Computed values

Formula; System; Method; Remark; Surface segregation energy from a substitutional site in bulk Ru, solute at its most stable site on either fracture surface (negative if bound) [eV]
Zn at the (11-23)[1-100] symmetric tilt grain boundary of hcp Ru; A = 0.83 nm² per solute; r²SCAN; "not checked against measurements; the host has moments that may be an artifact"; -1.90